Simulation summary

crystal & space group & system & method & remark & result \\
\hline
bare Si(100), with buckled dimers (p(2×2)) & - & reaction HfCp(NMe2)3 → Hf(C5H5)(NMe2)2* + NMe2* (dissociative adsorption), surface supercell of 1.18 nm² & rev-vdW-DF2//r2SCAN+rVV10 & r2SCAN+rVV10 missed its lab check on barriers; a barrierless path may exist; a higher saddle may lie on the way; a lower path may exist; the saddle covers only a later part of the step; the saddle covers only part of the step & reverse barrier 0.62 eV \\
NbSi2 & P6222 & Na migration by the vacancy mechanism, on Si's site, paired with a vacancy of Si & RPBE on r2SCAN geometries & not checked against measurements & solute-vacancy binding energy (positive if they attract) 0.69 eV \\
the reaction 1/2 [RuCl2(CO)3]2(g) + H2O(g) → Ru(s) + CO2(g) + 2 CO(g) + 2 HCl(g) & - & - & r2SCAN+rVV10//rev-vdW-DF2 & this method missed its lab check, putting depositions too far uphill & electronic reaction energy 2.73 eV; reaction free energy with each gas at 1 bar (200 °C) 0.13 eV; reaction free energy with each gas at 1 bar (300 °C) -0.35 eV; reaction free energy with each gas at 1 bar (400 °C) -0.82 eV \\
alpha-quartz silicon(IV) oxide & P3221, No. 154 & (Ge_Si + B_Si) complex, μ_tot(q = +1) = 2 μB, μ_tot(q = 0) = 1 μB, q = 0 in a metastable atomic configuration & HISS & one vibration describes it poorly; from an extrapolated curve; such values missed their lab check & Huang Rhys factor (charge +1, from the geometry of charge 0) 17 \\
underdense amorphous InGaZnO4 of density 4.75 g/cm³ & - & O atom (bonded to 2 In and 1 Zn; 2.68 Å from the defect) at an O vacancy (charge 0; the missing O was bonded to 2 In and 1 Ga; nearest metals In at 1.5 Å, Ga at 1.7 Å, Zn at 2.5 Å, In at 2.7 Å and Ga at 3.0 Å) & DFT-r2SCAN & such values missed their lab check; a learned potential made the glass; includes a lasting rearrangement of the glass & quadrupole coupling C_Q of ¹⁷O 4.67 MHz; field-gradient asymmetry η 0.34 \\
reaction AlH2(iPr-amd)* → AlH(iPr-amd)* + H* on Al/Cu-terminated θ-CuAl2(101) & - & iPr-amd: N,N'-diisopropylacetamidinate & rev-vdW-DF2 & - & Al-H distance in the transition state (breaking bond) 3.46 Å; magnitude of the transition state's imaginary frequency (rigid slab) 256 cm-1; net Bader charge on the adsorbate in the transition state -0.33 e; zero-point correction to the forward barrier -0.03 eV \\
amorphous In-Ga-Zn-O (In:Ga:Zn = 1:4:1) & - & O atom (neighbours Ga at 1.92 Å (which has 4 O), In at 2.15 Å (5 O), Ga at 2.18 Å (5 O), In at 2.19 Å (5 O); 2.5 Å from the defect) at an O vacancy (charge +2; the missing O was bonded to 1 In and 2 Ga; nearest metals In at 2.2 Å, Ga at 2.7 Å, Ga at 2.8 Å, In at 3.3 Å and Ga at 3.5 Å), 1 eV broadening, energies calibrated against the measured ZnO peak & r2SCAN with a full core hole & such values missed their lab check; a learned potential made the glass & onset of the O K-edge absorption (where the cross-section reaches 0.25 Mb) 531.74 eV; centroid of the O K-edge absorption (over 528 to 548 eV) 538.67 eV; peak energy of the O K-edge absorption (1st of 4 peaks) 533.1 eV; peak energy of the O K-edge absorption (2nd of 4 peaks) 535.4 eV; peak energy of the O K-edge absorption (3rd of 4 peaks) 540.4 eV; peak energy of the O K-edge absorption (4th of 4 peaks) 547.2 eV \\
amorphous In-Zn oxide (In:Zn = 1:3) & - & O atom (bonded to 1 In and 3 Zn; 3.35 Å from the defect) (the lower in shift of 2 such) at an O vacancy holding one H (charge -1; as H on metal; the missing O was bonded to 1 In and 3 Zn; nearest metals Zn at 1.5 Å, Zn at 1.9 Å, In at 2.2 Å, Zn at 2.7 Å and Zn at 2.9 Å) & DFT-r2SCAN & not checked against measurements; a learned potential made the glass; it may ionize in a larger cell; metals trap two of the electrons, and in HSE06 such forms are almost never as stable as charge +1; without the cell's charged background, about 0.2 eV higher per unit of positive charge; with the core hole its sign may differ & initial-state O 1s binding-energy shift (relative to its element's mean in the defect-free film) -0.38 eV; initial-state O 1s binding-energy shift (relative to the same atom without the defect) -0.11 eV \\